Crystal  Space group  Method  Result
BaLa2O7W  P2_1/c  r²SCAN  effective hole mass along a direction tilted 11° from the c axis 5.2 m_e; hole eff. mass (b direction) 5.9 m_e; hole effective mass at 11° from the normal to the bc plane 12 m_e
BaCl6Os  R-3m  r2SCAN+rVV10  effective mass of holes in the a–b plane 44 m_e; m_h* along c 28 m_e
(C4H6O4)(CH4N2S)2  P-1  r2SCAN+rVV10  m*_h (∥ [101]) 1.1 m_e; effective mass of holes at 20° to the ac-plane normal 40 m_e
H3LaO12S3  P6_3  r²SCAN  effective mass of holes in the a–b plane 40 m_e; m_h* along c 2.8 m_e
alluaudite-like Co3H2NaO12P3  -  r2SCAN+U  hole effective mass at 15° from the normal to the bc plane 9.4 m_e; hole eff. mass (b direction) 28 m_e; effective hole mass along a direction tilted 15° from the c axis 34 m_e
AgBiCaSe3  P2_1/m  r2SCAN+rVV10  hole eff. mass (b direction) 0.39 m_e; m_h* along a 4.2 m_e
Ac2Cs3NpSe6  C2/m  r2SCAN+rVV10  hole eff. mass (b direction) 5.0 m_e; hole effective mass at 6° from the normal to the bc plane 15 m_e; effective hole mass along a direction tilted 6° from the c axis 26 m_e
Ga2Mo3O12 (gallium(III) molybdate)  Pbcn  r²SCAN  m_h* along c 5.0 m_e; hole eff. mass (b direction) 5.4 m_e; m_h* along a 7.2 m_e